Calculated properties

DFT (r2SCAN) gives a Ta atom occupying a vanadium lattice site (Ta_V) in VSe (Cmcm, No. 63) (1/16 substitution) a total magnetization of the cell of 0.000 μ_B and a maximum site-projected spin moment of 2.544 μ_B.

vdW-DF-cx predicts that neutral antisite Ti on the Nb sublattice (Ti_Nb) in Zn6Nb2Ti (P6/mmm, No. 191) (27 atoms per supercell, pure elements as reference) (remark: doubtful: it includes the strain energy of another functional's geometry) has a formation energy E_f of -0.50 eV.

hybrid DFT (HSE06) predicts that Be8SeO7 (P3m1, No. 156) has a median of the energy distribution of optical transitions of 12.54 eV.

DFT (PBEsol) gives a neutral Al vacancy in Sc4Ag2ZnAl (R-3m) (32-atom cell, from the pure elements) a formation energy E_f of 1.88 eV.